Simulation summary

harmonic transition-state theory on RPBE//rev-vdW-DF2 gives the reaction SiI4* → SiI3* + I* on Ni/Si-terminated NiSi(010) (axes b < a < c) (remark: an adsorbate has partly split; it probably has a faster way to split; an earlier saddle may be higher; a reactant or product has no intact minimum) a log10 of the backward rate constant in s⁻¹ (300 °C, per site at unit coverages) of 9.4.
harmonic transition-state theory on optB88-vdW//rev-vdW-DF2 gives scission of surface-bound RhCl(PF3)2 into surface-bound RhCl(PF3) and PF3 on Rh(211) (remark: the same calculation in rev-vdW-DF2 missed its lab check on barriers; it probably has a faster way to split; no saddle, as the path falls straight to the products) a log10 of the backward rate constant in s⁻¹ (300 °C, per site at unit coverages) of 6.0 and a log10 of the reaction probability per collision from the gas (300 °C) of 0.0.
harmonic transition-state theory on optB88-vdW//rev-vdW-DF2 predicts that the splitting of adsorbed SiCl2 into adsorbed SiCl and one chlorine adatom on Si-terminated Mo3Si(110) with silicon predeposited at an areal density of 14.8 atoms/nm² (supercell area of 1.35 nm²) (remark: the same calculation in rev-vdW-DF2 missed its lab check on clean surfaces' barriers; the surface itself rearranges; the layer rearranges into a higher form than its reference, and a lower one may exist; the layer has a lower arrangement that the search missed) has a log10 of the backward rate constant in s⁻¹ (300 °C, per site at unit coverages) of 6.1.
harmonic transition-state theory on r2SCAN+rVV10//rev-vdW-DF2 predicts that NH3* → NH2* + H* on Ir(111) precovered with 1.9 hfac nm⁻² (1.61 nm² cell, hfac: hexafluoroacetylacetonate) (remark: the same calculation in rev-vdW-DF2 missed its lab check on clean surfaces' barriers; the layer rearranges into a higher form than its reference, and a lower one may exist) has a log10 of the backward rate constant in s⁻¹ (300 °C, per site at unit coverages) of 2.3.
harmonic transition-state theory on rev-vdW-DF2 gives the reaction HCOOH* → COOH* + H* on Ru(10-15) precovered with 5.9 C2H5 per nm² (1.35 nm² cell) (remark: this method missed its lab check on clean surfaces' barriers; the layer rearranges into a lower form than its reference; the layer rearranges into a higher form than its reference, and a lower one may exist; the layer has a lower arrangement that the search missed; the search may have missed a lower arrangement of the layer) a log10 of the backward rate constant in s⁻¹ (300 °C, per site at unit coverages) of 0.5.
harmonic transition-state theory on RPBE//rev-vdW-DF2 predicts that Si2H6* → SiH3SiH2* + H* on Co/Si-terminated CoSi(100) with 0.6 iPr-dad per nm² (1.56 nm² cell, iPr-dad: 1,4-diisopropyl-1,4-diazabutadiene) has a log10 of the backward rate constant in s⁻¹ (300 °C, per site at unit coverages) of 7.0 and a log10 of the reaction probability per collision from the gas (300 °C, if the layer doesn't block it) of 0.0.
harmonic transition-state theory on rev-vdW-DF2 predicts that SiBr* + * → Br* + Si* on Mo(111), with * a surface site (remark: this method missed its lab check on barriers; no saddle, as the path falls straight to the products; a reactant or product has no intact minimum) has a log10 of the backward rate constant in s⁻¹ (300 °C, per site at unit coverages) of -0.5.
harmonic transition-state theory on RPBE//rev-vdW-DF2 gives the elementary step CH3CHCHC* → CH2CHCHC* + H* on the Al/Cu-terminated θ-CuAl2(101) surface (remark: the surface itself rearranges) a log10 of the backward rate constant in s⁻¹ (300 °C, per site at unit coverages) of 6.5.